Computed values

crystal & system & functional & remark & Hirshfeld charge on Mg [e] & Hirshfeld (stockholder) charge of coordinated cyclopentadienyl [e] & Hirshfeld charge on the vinyl group [e] & Hirshfeld spin population on the Mg atom & Hirshfeld spin population on the Cp ligand & spin population on the CH=CH2 group (Hirshfeld) \\
\hline
gaseous MgCp(vinyl)⁻ & doublet, anion of: (cyclopentadienyl)(vinyl)magnesium & ωB97X-D3(BJ) & the ion is at best metastable & 0.07 & -0.56 & -0.50 & 0.72 & 0.17 & 0.11 \\